Calculated properties

With r2SCAN ΔSCF on r2SCAN+rVV10 geometries, we obtain for a surface Ru atom (bonded to 2 H and 9 Ru; level with the adsorbate-free surface's top heavy atom; one of 2 alike) beside reacted NH2 (turned into NH3 (with H from the slab, on Ru)) on Ru(0001), with a full layer of H in fcc hollows (coverage 0.99 per nm²) (remark: other products may be lower) a Ru 3d5/2 core-electron binding energy (CEBE) from EF on a scale anchored to one measured line of 279.71 eV, a XPS chemical shift of Ru 3d5/2 from the substrate component of -0.28 eV, a Ru 3d5/2 BE shift from the substrate line (initial-state part only) of -0.23 eV and a relaxation contribution to the Ru 3d5/2 chemical shift with respect to the substrate peak of -0.05 eV.